DFT results

HfW2Mo3N6 (P-3m1), at 4 GPa by PBE -> N(E) within ~0.4 eV of EF 0.386 states/eV per atom
NbTaCN (P-6, hexagonal) by LDA (VWN) -> N(E) within ~0.4 eV of EF 0.416 states/eV per atom
Hf2CN (R-3m, rhombohedral) by LAK -> N(E) within ~0.4 eV of EF 0.202 states/eV per atom
Mo3VS8 (Imm2), +1% uniaxial strain along [001] by LDA -> N(E) within ~0.4 eV of EF 0.233 states/eV per atom, E_strain 1.159 meV per atom, σ_uniaxial (tensile > 0) 2.211 GPa
AlPtTa6 (P-4m2, tetragonal) by PBEsol -> N(E) within ~0.4 eV of EF 0.881 states/eV per atom
Nb4S7Se (Cm) by PBE (remark: doubtful) -> N(E) within ~0.4 eV of EF 0.669 states/eV per atom
Ti2NbVS8 (Pmmm), +4.5% shear strain between [010] and [100] by LDA -> N(E) within ~0.4 eV of EF 0.521 states/eV per atom, largest on-site spin moment 0.000 μB
spinel-type AlFe2O4, +3.6% shear strain between [001] and [110] by PBEsol -> N(E) within ~0.4 eV of EF 0.431 states/eV per atom, largest on-site spin moment 3.808 μB, E_strain 3.089 meV per atom, τ 2.689 GPa
Nb5N6 (P63/mcm) by PBEsol (remark: doubtful) -> N(E) within ~0.4 eV of EF 0.283 states/eV per atom
Co10LaNd (Pmmm, orthorhombic), -1.5% biaxial strain in the (100) plane by PBE -> N(E) within ~0.4 eV of EF 1.740 states/eV per atom, largest on-site spin moment 2.619 μB, E_strain -26.73 meV per atom, ⟨σ∥⟩ (tension positive) -3.699 GPa
Zr3NbTi4Si8 (Pmm2) by revPBE -> N(E) within ~0.4 eV of EF 0.590 states/eV per atom
Ti3NbCo8 (R3m) by revPBE -> N(E) within ~0.4 eV of EF 1.404 states/eV per atom
HfTi3Si8 (C222) by PBEsol -> N(E) within ~0.4 eV of EF 0.335 states/eV per atom
Ti2Pb3S7 (I4/mmm, tetragonal) by LDA -> N(E) within ~0.4 eV of EF 0.188 states/eV per atom
Nb2TaHfN4 (P3m1, trigonal), P3m1 order with 10% unlike pairs by PBE+rVV10L (remark: doubtful: the average over energy may be far from the value at the Fermi level itself, and can even change the other way) -> N(E) within ~0.4 eV of EF 0.261 states/eV per atom
CuPb2Tl2O6 (I4/mmm, tetragonal), at 2.5 GPa by PBE -> N(E) within ~0.4 eV of EF 0.104 states/eV per atom